Computed values

NbWSi4 [Amm2], +1.2% biaxial strain in the (010) plane
functional: PET-OMAD-S (machine-learned potential)
E(ε) − E(0): 3.970 meV per atom
direction-averaged in-plane stress σip (positive for tension): 3.669 GPa

MAX-phase Mo2GaC, -3.6% biaxial strain in the (11-20) plane, other dimensions held
functional: PET-OMat-S (machine-learned potential)
E(ε) − E(0): 51.97 meV per atom
direction-averaged in-plane stress σip (positive for tension): -19.01 GPa

AlCl3, nanosheet, +2% biaxial strain in its plane
functional: DFT (PBE)
E(ε) − E(0): 4.998 meV per atom
average in-plane stress (tensile positive): 0.988 N/m

trigonal ordered SnS1.75Se0.25 [P3m1], +1.5% uniaxial strain along [0001]
functional: PET-OMat-S+D3(BJ) (machine-learned potential)
E(ε) − E(0): 0.404 meV per atom
uniaxial tensile stress (negative in compression): 0.333 GPa

monoclinic RuIr2Co [C2/m], -0.8% biaxial strain in the (001) plane
functional: MACE-MPA-0 (machine-learned potential)
E(ε) − E(0): 3.423 meV per atom
direction-averaged in-plane stress σip (positive for tension): -5.111 GPa

tetragonal Ge2CO2 [I-4m2], +1% biaxial strain in the (001) plane
functional: PBE+D3(BJ)
E(ε) − E(0): 1.916 meV per atom
direction-averaged in-plane stress σip (positive for tension): 2.611 GPa

TiWCP [R3m], +3.6% biaxial strain in the (10-10) plane
functional: PET-MAD-S 1.6 (machine-learned potential)
E(ε) − E(0): 36.09 meV per atom
direction-averaged in-plane stress σip (positive for tension): 11.82 GPa

corundum-type Cr2O3, -0.5% biaxial strain in the (0001) plane
functional: PET-OMat-S (machine-learned potential)
E(ε) − E(0): 0.577 meV per atom
direction-averaged in-plane stress σip (positive for tension): -1.797 GPa